Simulation summary

Q: What does harmonic transition-state theory on rev-vdW-DF2 give for the reaction RuCp2* + O* → Ru(cyclo[CCHCHCHCH])(Cp)* + OH* on Ru(0001) (remark: this method missed its lab check on barriers; an adsorbate's ring lies on the surface, and has nearly left its metal)?
A: The lg(k_rev/s⁻¹) at 300 °C, site-normalised, unit coverages is -9.4.

Q: What does harmonic transition-state theory on optB88-vdW//rev-vdW-DF2 give for the SiH3CH3* → CH3* + SiH3* step on Si-terminated tetragonal-phase MoSi2(112) at an F pre-coverage of 16.9 nm⁻² (1.24 nm² cell) (remark: the same calculation in rev-vdW-DF2 missed its lab check on clean surfaces' barriers; the surface itself rearranges; the layer rearranges into a higher form than its reference, and a lower one may exist; the layer has a lower arrangement that the search missed; may include a further rebuilding of the surface)?
A: The lg(k_rev/s⁻¹) at 300 °C, site-normalised, unit coverages is -9.5.

Task: estimate the harmonic transition-state theory on rev-vdW-DF2 result for the dissociation of adsorbed SiBr3CH3 to adsorbed SiBr3 and CH3 on Sc/Si-terminated ScSi(010) (c < a < b setting) (remark: this method missed its lab check on barriers; it probably has a faster way to split; only an estimate, as no saddle converged; a reactant or product has no intact minimum).
Answer: lg(k_rev/s⁻¹) at 300 °C, site-normalised, unit coverages 3.4

Q: What does harmonic transition-state theory on RPBE//rev-vdW-DF2 give for the reaction SiHCl3* → SiHCl2* + Cl* on Si-terminated CoSi2(111) precovered with 0.7 iPr-dad per nm² (1.49 nm² cell, iPr-dad: 1,4-diisopropyl-1,4-diazabutadiene)?
A: The lg(k_rev/s⁻¹) at 300 °C, site-normalised, unit coverages is -2.3 and the decadic logarithm of the reactive sticking coefficient at 300 °C in the absence of blocking by the layer is -15.4.

Task: estimate the harmonic transition-state theory on RPBE//rev-vdW-DF2 result for the reaction CH3CH(CH3)CH3* → CH3C(CH3)CH3* + H* on Al-terminated NiAl(100).
Answer: lg(k_rev/s⁻¹) at 300 °C, site-normalised, unit coverages -0.7 and log10 γ at 300 °C, γ = reaction probability per gas-surface collision -17.0

Q: What does harmonic transition-state theory on RPBE//rev-vdW-DF2 give for CH3CH(CH3)CH3* dissociating to CH3CH(CH2)CH3* + H* on Al/Cu-terminated θ-CuAl2(101)?
A: The lg(k_rev/s⁻¹) at 300 °C, site-normalised, unit coverages is 0.9 and the log10 γ at 300 °C, γ = reaction probability per gas-surface collision is -19.2.

Task: estimate the harmonic transition-state theory on optB88-vdW//rev-vdW-DF2 result for the reaction Ta((CH3)3CN)(N(CH3)2)3(NH3)* → Ta((CH3)3CN)(HN(CH3)2)(N(CH3)2)2(NH2)* on N-terminated ε-TaN(10-11) (remark: the same calculation in rev-vdW-DF2 missed its lab check on barriers; further bonds break past the saddle).
Answer: lg(k_rev/s⁻¹) at 300 °C 1.3

Task: estimate the harmonic transition-state theory on rev-vdW-DF2 result for the reaction MoCp2Cl2* + Si* → MoCp2Cl* + SiCl* on Mo(110) (remark: this method missed its lab check on barriers; an adsorbate's ring lies on the surface, and has nearly left its metal; the barrier may be too low, as DFT didn't follow the whole path; the barrier may be far too high, as the path may not begin at the reactant's lowest pose).
Answer: lg(k_rev/s⁻¹) at 300 °C, site-normalised, unit coverages -20.5

Q: What does harmonic transition-state theory on RPBE//rev-vdW-DF2 give for the reaction SiH3CH3* → SiH2CH3* + H* on Si-terminated PtSi(011) (axes b < a < c) precovered with 3.8 CH3 per nm² (1.58 nm² cell)?
A: The lg(k_rev/s⁻¹) at 300 °C, site-normalised, unit coverages is -3.2 and the decadic logarithm of the reactive sticking coefficient at 300 °C in the absence of blocking by the layer is -11.8.

Task: estimate the harmonic transition-state theory on optB88-vdW//rev-vdW-DF2 result for dissociation of adsorbed Al(CH3CH(CH2)CH3)(ethylcyclopentadienyl) into adsorbed Al(CH3CH(CH2)CH3) and adsorbed ethylcyclopentadienyl on the Al/Ru-terminated (110) surface of RuAl (remark: the same calculation in rev-vdW-DF2 missed its lab check on barriers).
Answer: lg(k_rev/s⁻¹) at 300 °C, site-normalised, unit coverages 8.6

Task: estimate the harmonic transition-state theory on optB88-vdW//rev-vdW-DF2 result for the reaction SiH3Cl* → SiH3* + Cl* on Si-terminated IrSi(011) (axes b < a < c) precovered with 4.4 PF3 per nm² (1.57 nm² cell) (remark: the same calculation in rev-vdW-DF2 missed its lab check on clean surfaces' barriers; an adsorbed state may be short-lived; only an estimate, as no saddle converged).
Answer: lg(k_rev/s⁻¹) at 300 °C, site-normalised, unit coverages 2.2

Q: What does harmonic transition-state theory on RPBE//rev-vdW-DF2 give for the reaction Co(Cp)* → Co(cyclo[CCHCHCHCH])* + H* on Co(0001) (remark: an adsorbate's ring lies on the surface, and has nearly left its metal)?
A: The lg(k_rev/s⁻¹) at 300 °C, site-normalised, unit coverages is 7.5.